Calculated properties

Compound	Method	Remark	Result
a-Ge27S33Te40	r2SCAN+rVV10	a learned potential made the glass	density 4.311 g/cm³; Young's modulus 18.6 GPa; mean coordination 2.57; mean bond length 2.457 Å; formation energy -0.105 eV/atom
a-Al2O3-HfO2-La2O3 (27.4 mol% Al2O3 and 20.7 mol% La2O3, balance HfO2)	r2SCAN+rVV10	a learned potential made the glass	density 6.444 g/cm³; Young's modulus 112 GPa; mean coordination of the cations 5.80; mean bond length 2.164 Å; formation energy -3.57 eV/atom
amorphous Fe67Co18Nb8P7	r2SCAN	a learned potential made the glass	density 7.785 g/cm³; mean coordination 12.5; mean bond length 2.602 Å; formation energy 0.0127 eV/atom
amorphous Si78B16Na6 oxide	r2SCAN+rVV10	a learned potential made the glass	density 2.165 g/cm³; Young's modulus 55.3 GPa; mean coordination of the cations 3.91; mean bond length 1.657 Å; formation energy -2.88 eV/atom
a-Ge21Se35Sn6Te38	r2SCAN+rVV10	a learned potential made the glass	density 4.948 g/cm³; Young's modulus 18.0 GPa; mean coordination 2.59; mean bond length 2.575 Å; formation energy -0.0902 eV/atom
a-La2O3-HfO2-TiO2 (37.9 mol% La2O3 and 23.4 mol% TiO2, balance HfO2)	r2SCAN+rVV10	a learned potential made the glass	density 6.706 g/cm³; Young's modulus 94.4 GPa; mean coordination of the cations 6.45; mean bond length 2.310 Å; formation energy -3.70 eV/atom
a-As27Ge14S59	a learned potential	-	density 2.852 g/cm³; number density 34.83 atoms/nm³; mean coordination 2.555
amorphous La2O3/Al2O3-doped SiO2 (9.4 mol% La2O3 and 8.2 mol% Al2O3)	a learned potential	-	density 2.953 g/cm³; number density 67.37 atoms/nm³; mean coordination of the cations 4.48
a-Ga7Se83Si10	a learned potential	-	density 3.905 g/cm³; number density 32.11 atoms/nm³; mean coordination 2.369
a-In2O3-Ga2O3-HfO2 (33.9 mol% Ga2O3 and 16.5 mol% HfO2, balance In2O3)	r2SCAN+rVV10	a learned potential made the glass	density 6.612 g/cm³; Young's modulus 115 GPa; mean coordination of the cations 5.32; mean bond length 2.069 Å; formation energy -2.06 eV/atom
a-Si0.87Mg0.13OxNy (N/(N+O) = 0.43)	r2SCAN+rVV10	a learned potential made the glass	density 2.719 g/cm³; Young's modulus 144 GPa; mean coordination of the cations 4.05; mean bond length 1.740 Å; formation energy -2.06 eV/atom
amorphous La2O3/B2O3-doped SiO2 (12.7 mol% La2O3 and 8.5 mol% B2O3)	r2SCAN+rVV10	a learned potential made the glass	density 3.294 g/cm³; Young's modulus 64.4 GPa; mean coordination of the cations 4.46; mean bond length 1.886 Å; formation energy -3.08 eV/atom
a-Hf0.91La0.09OxNy (N/(N+O) = 0.23)	r2SCAN+rVV10	a learned potential made the glass	density 9.502 g/cm³; Young's modulus 142 GPa; mean coordination of the cations 6.28; mean bond length 2.171 Å; formation energy -3.25 eV/atom
a-Ge20Sb12Te68	r2SCAN+rVV10	a learned potential made the glass	density 5.603 g/cm³; Young's modulus 20.6 GPa; mean coordination 2.69; mean bond length 2.776 Å; formation energy 0.0473 eV/atom
a-As36In13S31Sb20	r2SCAN+rVV10	a learned potential made the glass	density 4.879 g/cm³; Young's modulus 34.5 GPa; mean coordination 3.16; mean bond length 2.587 Å; formation energy -0.142 eV/atom
a-Zr0.89Hf0.11O2	r2SCAN+rVV10	a learned potential made the glass	density 5.925 g/cm³; Young's modulus 134 GPa; mean coordination of the cations 6.39; mean bond length 2.120 Å; formation energy -3.66 eV/atom